DFT results

Formula & Space group & System & Functional & Result & experimental value \\
\hline
AlGaP2 & P3m1 & +2% biaxial strain in the (0001) plane & GLLB-SC & hole effective mass mh* harmonically averaged over directions 0.321 m_0 & - \\
SbGaS2Te & Imm2 & - & PET-OMAD-S (machine-learned potential) & volume per atom 29.5 A^3/atom & - \\
α-WO3 & P4/nmm & - & PBEsol & K0 187 GPa & WO3 (P21/c): bulk modulus 27 GPa \\
PbSiO3 & Pm-3m & -1.6% equibiaxial strain in (111) & GLLB-SC & theoretical smallest direct gap 4.638 eV & - \\
Hf2Zr2TiN5 & I4mm & - & PET-OMAD-S (machine-learned potential) & volume per atom 11.2 A^3/atom & - \\
HfTiSi2 & Cmmm & - & PBE & heat of formation -0.46 eV/atom & - \\
Ta5NbC3 & Cm & -1% equibiaxial strain in (100) & PET-MAD-S 1.6 (machine-learned potential) & volume per atom 13.7 A^3/atom & - \\
HfTa2ZrSi4 & Pmm2 & +2% biaxial strain in (001), no Poisson relaxation & r2SCAN & average nearest-neighbour interatomic distance 2.757 Å; shortest Si–X distance (X in the first shell) 2.714 Å; largest Si–ligand distance in the first coordination shell 3.102 Å & - \\